formula	symmetry	case	functional	remark	result	experimental value
scheelite-type AgTcO4(101) surface	I41/a	top layer Ag, then O, from the bulk band edges	hybrid DFT (HSE06)	-	electron affinity 4.8 eV	-
ordered AgTe0.5S1.5	Cc	tellurium-on-silver antisite defect, on the 4a site, fractional coordinates 0.0, 0.28, 0.46	r2SCAN with HSE06 band edges	further charges may be stable	zero phonon line (electron capture at charge +1) 1.18 eV; relaxation energy (electron capture at charge +1) 0.72 eV; mean phonon energy (electron capture at charge +1) 15 meV; classical barrier to nonradiative capture (electron capture at charge +1) 0.07 eV; emission peak if radiative (electron capture at charge +1) 0.46 eV; emission width at 300 K (electron capture at charge +1) 0.46 eV	-
Cu2CdSnTe2S2	Fmm2	nitrogen-on-sulfur substitution, in the growth limit that most favours this defect	r2SCAN+rVV10 with HSE06 band edges	-	formation energy with Fermi level in mid gap 2.73 eV	-
Cu2InBSe4	I-4	(110) surface, ending in Se over CuIn, from the bulk band edges	hybrid DFT (HSE06)	-	ionization energy 5.6 eV	-
InP0.378As0.622	F-43m	random alloy	r2SCAN+rVV10	-	mixing energy 3.6 meV/atom; interaction parameter 0.031 eV per shared site; density 5.31 g/cm³; volume above Vegard's law -0.1 %	-
TaO2At	Cmcm	-	r2SCAN+rVV10	-	volume 20 Å³/atom	-
Ca3Al2As4 (calcium aluminum arsenide)	C2/c	-	DFT (r2SCAN)	-	energy above hull 0.0 meV/atom; cohesive energy 3.92 eV/atom; density 3.61 g/cm³	density 3.71 g/cm³ (X-ray density, X-ray diffraction)
C2H4K2N2O5	P21/c	missing potassium atom, 4e (0.19, 0.74, 0.22), μ_i from equilibrium with the host's decomposition phases	r2SCAN+rVV10 with HSE06 band edges	further charges may be stable	formation energy with Fermi level at valence band top (charge 0) 1.41 eV; formation energy with Fermi level at valence band top (charge -1) 3.16 eV	-
Sr2Ta2O7	Cmcm	(110) surface, ending in SrO over O	DFT (r2SCAN)	-	filled surface states above valence top 0.53 eV; tensile surface stress averaged over directions 1.5 N/m	-
La-Mg-Bi compound LaMg3Bi3	R-3	missing bismuth atom, in the growth limit that most favours this defect	r2SCAN+rVV10 with HSE06 band edges	-	formation energy with Fermi level in mid gap 1.99 eV	-
Cu2ZnGe0.875Sn0.125S4	I-42m	random alloy	DFT (r2SCAN)	-	mixing energy 1.3 meV/atom; interaction parameter 0.097 eV per shared site; density 4.44 g/cm³; volume above Vegard's law 0.0 %	-
monoclinic HfO2	P21/c	pair made of interstitial copper and an yttrium-on-hafnium substitution	hybrid DFT (HSE06)	-	net spin moment (charge +2) 0 μB; net spin moment (charge +1) 1 μB; net spin moment (charge 0) 0 μB; net spin moment (charge -2) 0 μB	-
Mn3(PO4)2(10-4) surface	P21/c	top layer O, then O, from the bulk band edges	r2SCAN+U	-	electron affinity 3.3 eV	-
monoclinic SrNb2O6	-	self-trapped electron	DFT (r2SCAN)	-	trapping energy 0.20 eV; level below conduction band 0.64 eV; distortion energy 0.44 eV	-
Ni3Ti-type ZrPt3(10-11) surface	-	top layer a half-occupied layer of Pt, then ZrPt	DFT (r2SCAN)	-	work function 4.7 eV	-
Mg2ZnN2 (magnesium zinc nitride)	I4/mmm	lithium-on-zinc substitution, in equilibrium with the host's decomposition products	r2SCAN with HSE06 band edges	-	formation energy with Fermi level at valence band top (charge +2) 1.27 eV; formation energy with Fermi level at valence band top (charge -1) 2.28 eV	-